compound; space group; case; theory; remark; result
InAl3P2As2; R3m, #160; silicon-for-phosphorus substitution (next to 1 Al and 3 In), 1 in 8; TASK; doubtful: the moment doesn't fit the electron count, so bands are partly filled on this k-mesh; "net spin moment of the cell 0.556 μB; largest spin moment on one atom 0.104 μB"
BaMg2O3 (100); Immm, #71; 3.5 Å film; HISS; -; electron affinity 1.4 eV
4H-Ge; P63/mmc; (10-11) surface, 4.2 Å film, hydrogen-capped; hybrid DFT (HSE06); -; theoretical smallest direct gap 2.578 eV
HgGeSe; P21/m; (010) surface, 5.9 Å film; hybrid DFT (HSE06); doubtful: it includes the strain energy of another functional's geometry; surface energy 0.2 J/m²
Al2C; P63/mmc, #194; neutral aluminum-on-carbon antisite, 54-atom cell, C-rich; MACE-MPA-0 (machine-learned potential); -; formation energy 3.8 eV
GdAuSn (10-10); P63mc, #186; 4.0 Å film; hybrid DFT (HSE06); -; "density of states within about 0.2 eV of the Fermi level 0.504 states/eV per atom; spin polarisation near the Fermi level -4.76 %; largest spin moment on one atom 7.279 μB"
Y5Ni2As; Fmmm, #69; neutral interstitial yttrium, 32-atom cell, from the pure elements; DFT (PBEsol); -; formation energy 3.2 eV
PdSe6Cl2; P21/c, #14; tellurium-for-chlorine substitution, 12.5% Te; DFT (LDA); -; "theoretical widest gap near the Fermi level 0.573 eV; theoretical gap between filled and empty levels 0.000 eV"